First-principles data

formula, symmetry, case, functional, result
Mg5Sc4, "I4/mmm, No. 139", -, hybrid DFT (HSE06), density of states within about 0.4 eV of the Fermi energy 0.657 states/eV per atom; isotropic shear modulus μ (Hill approximation) 20.27 GPa; Hill-averaged Young's modulus 53.16 GPa; C11 98.57 GPa; C12 9.30 GPa; C13 29.90 GPa
TiTaC2, P4mm, "W substituting for Ta (site 1 of 3), 1 in 12", hybrid DFT (HSE06), density of states within about 0.4 eV of the Fermi energy 0.218 states/eV per atom
Sr2Zn5Sn3, "Cmm2, No. 35", "Ba replacing Sr (Ba_Sr) (next to 4 Sn and 12 Zn), 1 out of 6", hybrid DFT (HSE06), density of states within about 0.4 eV of the Fermi energy 0.235 states/eV per atom
La2Pt3HfGe4, C222, "As substituting for Ge (site 1 of 3), 1 in 12", hybrid DFT (HSE06), density of states within about 0.4 eV of the Fermi energy 0.282 states/eV per atom